Computed values

## PbSnS2 (R3m)
DFT-r2SCAN results
remark: without LO-TO splitting
top zone-centre optical mode: 247 1/cm

## Zr4AuZn3 (P4/mmm)
DFT-PBEsol results
remark: without LO-TO splitting
top zone-centre optical mode: 189 1/cm

## Sr2NiAuP2 (P-6m2)
HISS results
remark: without LO-TO splitting
top zone-centre optical mode: 287 1/cm

## SeICl (P1)
HSE06+D3 results
remark: without LO-TO splitting
top zone-centre optical mode: 388 1/cm

## Mg2HgO3 (P4/nmm)
DFT-PBEsol results
remark: without LO-TO splitting
top zone-centre optical mode: 624 1/cm

## Sc3As2S (Immm), -1% biaxial strain in the (100) plane
DFT-HSE06 results
remark: without LO-TO splitting
top zone-centre optical mode: 296 1/cm

## stannite-type Cu2CdSiTe4
DFT-r2SCAN results
remark: without LO-TO splitting
top zone-centre optical mode: 351 1/cm

## Ni2GeO4 (Fd-3m), at 8 GPa
DFT-HSE06 results
remark: without LO-TO splitting
top zone-centre optical mode: 807 1/cm

## SrCaAuBi (F-43m)
DFT-PBEsol results
remark: without LO-TO splitting
top zone-centre optical mode: 148 1/cm

## WPt2Cu (P4/mmm)
DFT-PBEsol results
remark: without LO-TO splitting
top zone-centre optical mode: 221 1/cm

## Zn8Se3Te5 (P3m1)
PET-OMAD-S (machine-learned potential) results
remark: without LO-TO splitting
top zone-centre optical mode: 225 1/cm

## InMoO4F (C2/m), -1.5% uniaxial strain along [001]
DFT-r2SCAN results
remark: without LO-TO splitting
top zone-centre optical mode: 994 1/cm

## InGaSe2Te (Cm), -2.25% biaxial strain in the (001) plane, other dimensions held
optPBE-vdW results
remark: without LO-TO splitting
top zone-centre optical mode: 280 1/cm

## MgCu2SnTe4 (I-42m)
DFT-PBEsol results
remark: without LO-TO splitting
top zone-centre optical mode: 267 1/cm

## ZrRh2Au (P4/mmm)
rev-vdW-DF2 results
remark: without LO-TO splitting
top zone-centre optical mode: 198 1/cm

## Ba2GaNbO6 (Fm-3m)
DFT-PBEsol results
remark: without LO-TO splitting
top zone-centre optical mode: 767 1/cm

## RuCuZn (P4/nmm), on the lattice of RuCuAl
DFT-r2SCAN results
remark: without LO-TO splitting
top zone-centre optical mode: 283 1/cm

## Ti2GaP (R-3m)
PET-MAD-S 1.6 (machine-learned potential) results
remark: without LO-TO splitting
top zone-centre optical mode: 426 1/cm

## Ba4Zn (I4/m)
DFT-HSE06 results
remark: without LO-TO splitting
top zone-centre optical mode: 93 1/cm

## PdCuSn2 (Fm-3m)
DFT-PBEsol results
remark: without LO-TO splitting
top zone-centre optical mode: 114 1/cm

## Na2NiZnO4 (P2/m), -2.4% uniaxial strain along [100]
DFT-PBEsol results
remark: without LO-TO splitting
top zone-centre optical mode: 533 1/cm

## InGaCdO4 (Imma)
DFT-r2SCAN results
remark: without LO-TO splitting
top zone-centre optical mode: 650 1/cm

## Ba2TiTaO6 (P4/mmm)
DFT-PBEsol results
remark: without LO-TO splitting
top zone-centre optical mode: 628 1/cm

## BaMgZnGa2 (I-4m2), +2% uniaxial strain along [110]
DFT-HSE06 results
remark: without LO-TO splitting
top zone-centre optical mode: 225 1/cm

## Ba3NiO4 (I4/mmm)
PET-MAD-S 1.6 (machine-learned potential) results
remark: without LO-TO splitting
top zone-centre optical mode: 591 1/cm

## open-framework elemental silicon (Si24) (Cmcm), -0.8% uniaxial strain along [010]
SevenNet-l3i5 (machine-learned potential) results
remark: without LO-TO splitting
top zone-centre optical mode: 452 1/cm
measured: unstrained Si (diamond, Fd-3m): highest zone-centre phonon = 521 cm⁻¹ (Raman scattering)

## BaAu2GaGe (I-4m2), -0.75% biaxial strain in the (110) plane
DFT-PBEsol results
remark: without LO-TO splitting
top zone-centre optical mode: 176 1/cm

## BaCaBi2O4I2 (Amm2), +3% biaxial strain in the (001) plane
DFT-PBEsol results
remark: without LO-TO splitting
top zone-centre optical mode: 497 1/cm

## K3Cd2Cl7 (I4/mmm)
DFT-PBEsol results
remark: without LO-TO splitting
top zone-centre optical mode: 252 1/cm

## Ga4AlN2P3 (R3m)
PET-MAD-S 1.6 (machine-learned potential) results
remark: without LO-TO splitting
top zone-centre optical mode: 710 1/cm

## TiMo3S2Se6 (P3m1)
GFN1-xTB (tight binding) results
remark: doubtful: it relaxed to a cell whose proportions differ from the given one's by over 8%; without LO-TO splitting
top zone-centre optical mode: 354 1/cm

## Ca2Rh3Li (R-3m)
PET-OMat-S (machine-learned potential) results
remark: without LO-TO splitting
top zone-centre optical mode: 408 1/cm